DFT results

Formula & Case & Functional & Remark & ⁶⁷Zn isotropic hyperfine interaction A$_{iso}$ [MHz] & Zn-67 anisotropic HFCC A$_{dip}$ (A∥ = A$_{iso}$ + 2A_dip) [MHz] \\
\hline
wurtzite ZnO & Rh atom occupying a Zn lattice site, charge +2, spin 1/2, about Cs symmetry, nucleus: Zn with 4 O at 1.94 to 2.06 Å, 3.42 Å from the atom with the most spin, mean of 2 alike & DFT-HSE06 & the isotropic part lacks core polarization & 2.79 & 0.70 \\